Computed values

* TiZr2NaF11 (C2/m, No. 12), V_F⁰ defect (site 2 of 5), 30-site supercell: GGA-PBEsol electronic density of states near the Fermi level (within about 0.4 eV) 0.322 states/eV per atom, spin polarisation in the vicinity of the Fermi level 85.71 %, net spin magnetic moment per cell 3 μB, maximum local spin moment 1.101 μB
* GaIn5As2Sb4 (C2, No. 5), (100) face, 13.4 Å slab: HSE calculated direct gap Eg,dir 0.728 eV
* InAlSe3 (R3m), sheet, 1 layer: rVV10 formation enthalpy -0.6 eV atom⁻¹
* Rb2AsOF5 (I4mm), (100) surface, 5.9 Å film: HSE CBM depth below vacuum 1.7 eV
* Al7P2AsSb4 (R3m), Sn substituting for Sb (site 1 of 4), 1 in 16: GGA-PBEsol substitutional energy 0.9 eV
* LaHfAu2Ga2 (Amm2), neutral Hf-on-Ga antisite, 24-atom cell, from the pure elements: HSE (remark: doubtful: it includes the strain energy of another functional's geometry) energy of formation 2.1 eV
* Zn2CdMg2Se5 (I-4m2, No. 119), (100) face, 4.1 Å slab: HISS E_vac − E_VBM 6.7 eV
* Al2In3P4As (C2, No. 5), (100) face, 13.6 Å slab: mTASK CBM depth below vacuum 3.4 eV
* PdTa2Se6 (C2/m, No. 12), As_Se defect (site 3 of 3), 1 out of 30: r²SCAN+D3(BJ)-ATM substitutional energy 1.4 eV
* Bi2SiO5 (Cmc21): evGW@r²SCAN median optical excitation energy 8.716 eV
* PtSn3S5Te3 (Cm, No. 8), O_i⁰ defect, 24-site supercell: N12 electronic density of states near the Fermi level (within about 0.4 eV) 0.233 states/eV per atom
* In2Ag7Ba3 (R-3m, No. 166): r²SCAN electronic density of states near the Fermi level (within about 0.4 eV) 0.478 states/eV per atom, GH 11.74 GPa, Hill-averaged Young's modulus 32.01 GPa, isotropic Poisson ratio (VRH) 0.363, longitudinal wave velocity of the polycrystalline aggregate 2.694 km/s, aggregate shear-wave velocity VS 1.250 km/s
* ScZrRuIr (F-43m), (110) surface, 9.1 Å film: r²SCAN (remark: doubtful) electronic density of states near the Fermi level (within about 0.2 eV) 0.652 states/eV per atom
* Mg2Th (Fd-3m), K substituting for Th, 1 in 8: HSE electronic density of states near the Fermi level (within about 0.4 eV) 0.822 states/eV per atom
* Pd4InSb3 (Imm2, No. 44), (010) face, 11.2 Å slab: HSE calculated band-gap energy 0.0 eV
* CoBr2 (P-3m1, No. 164), two-dimensional crystal, 2-layer: PBEsol+DMFT maximum dynamically screened moment of a d shell in the paramagnetic state 2.879 μB, max. d-shell μ_inst 2.901 μB
* Pt2Zn3Ge2 (P63/mmc), In substituting for Zn (9-fold site), 1 in 18: GGA-PBEsol substitutional energy 0.8 eV
* Ir2Mg2Si (P4/mbm, No. 127), V_Mg⁰ defect, supercell size: 40 atoms, reference: pure elements: GGA-PBEsol energy of formation 1.7 eV
* SnNi6GeSe8 (Imm2, No. 44): PET-OMat-S (machine-learned potential) formation enthalpy -0.2 eV atom⁻¹
* Cu2CdGeSSe3 (Cm), (010) surface, 4.0 Å film: r²SCAN E_vac − E_VBM 5.8 eV
* fluorite PuO2, O_i⁰ defect, Pu-rich case, periodic cell with 24 atoms: MACE-MPA-0 (machine-learned potential) energy of formation 6.0 eV
* Au2Mg2Ca (P4/mmm, No. 123), V_Ca⁰ defect, 30-site supercell: r²SCAN mean radial displacement of the defect's first coordination shell (positive outward) 0.072 angstrom, max. displacement of host atoms 0.088 angstrom
* NbHf4C2N3 (C2/m, No. 12): GGA-PBEsol electronic density of states near the Fermi level (within about 0.4 eV) 0.282 states/eV per atom
* Cu4MgCa2 (I4/mcm, No. 140), (101) face, 6.0 Å slab: HSE calculated band-gap energy 0.0 eV
* Cu2NiSr (R3m, No. 160), V_Cu⁰ defect (site 1 of 2), 32-site supercell: r²SCAN mean radial displacement of the defect's first coordination shell (positive outward) -0.051 angstrom, max. displacement of host atoms 0.069 angstrom
* AgC4N3 (Ima2, No. 46), Hf_Ag defect, 1 out of 4: LDA net spin magnetic moment per cell 0.998 μB, maximum local spin moment 0.270 μB
* eitelite MgNa2C2O6, B_C defect, 1 out of 8: LDA net spin magnetic moment per cell 0.999 μB, maximum local spin moment 0.177 μB
* Cd5STe4 (I-4m2, No. 119), V_Cd⁰ defect (site 2 of 3), supercell size: 30 atoms, reference: pure elements: SevenNet-l3i5 (machine-learned potential) energy of formation 1.6 eV
* damiaoite (In2Pt), Ga_In defect, 1 out of 16: HSE03 electronic density of states near the Fermi level (within about 0.4 eV) 0.377 states/eV per atom
* Sr3Al2Ge4 (C2/m), (110) surface, 3.9 Å film: optB88-vdW E_vac − E_VBM 3.1 eV
* AlGa3InP5 (Imm2, No. 44): r²SCAN incompressibility 84 GPa
* Ga2Au4Y3 (C2/m, No. 12), (001) face, 7.7 Å slab: r²SCAN average nearest-neighbor distance 2.682 angstrom, distance between the top and bottom atomic planes of the slab 5.711 angstrom, minimum atomic pair distance r_min 2.522 angstrom